Calculated properties

- α-cristobalite SiO2(101) surface with 4.9 single silanol groups per nm², O atom (in C8H19HfN2O2; bonded to C and Hf; one of 2 alike) of the adsorbed product of the step O-Hf(NEtMe)3* + AcOH → O-Hf(NEtMe)2(OAc)* + HNEtMe (earlier: Hf(NEtMe)4 binds at O-H and loses NEtMe as HNEtMe), surface coverage 0.61 nm⁻²: PBEsol ΔSCF on r2SCAN+rVV10 geometries (remark: not checked against measurements; the product may have lower forms) O 1s XPS chemical shift referenced to the O atom bonded to C in the free AcOH molecule -0.60 eV